crystal	space group	case	theory	V/N [Å³/atom]
Pb2Cd3Se3Te2	R3m	-	r²SCAN	35.3
Hf-Rh-Fe-Al compound Hf$_3$RhFe$_2$Al$_3$	P$\bar{6}$2m, #189	-	PBEsol	15.5
vanadium cobalt boride (VCo$_3$B$_2$)	P6/mmm, #191	-	HSE06	9.2
cadmium zinc selenide (Cd$_2$Zn$_3$Se$_5$)	I$\bar{4}$m2, #119	-	PET-OMat-S+D3(BJ) (machine-learned potential)	25.0
silver indium aluminum selenide (Ag$_3$InAl$_2$Se$_6$)	I2$_1$2$_1$2$_1$, #24	-	MACE-MPA-0 (machine-learned potential)	26.6
Tl4SnSe8	R3m	-	r²SCAN	29.4
Hf3Zr2VN6	P3m1	-1% biaxial strain in the (0001) plane	HSE06	11.0
AlAsS$_4$	I$\bar{4}$, #82	-	PBEsol	23.3
zinc mercury selenide (Zn$_3$Hg$_2$Se$_5$)	R3m, #160	-	PBEsol	24.9
Al$_2$Ga$_2$SeTe$_5$	P1, #1	-	PET-OMat-S (machine-learned potential)	31.9
Sc4GeSe3	P2/c	-	PBEsol	19.8
zirconium chromium germanide (ZrCr$_6$Ge$_6$)	P6/mmm, #191	-1.5% uniaxial strain along [0001]	r²SCAN	13.7
BiKMg$_2$RbSb	Aem2, #39	-	SevenNet-0 (machine-learned potential)	35.6
SnGeO3	P-31m	-	LDA	12.8
AlAs$_3$Ga$_4$N$_2$	Imm2, #44	-	r²SCAN	17.3
HgBrI	Cmc21	at 4 GPa	r²SCAN+D3(BJ)	29.2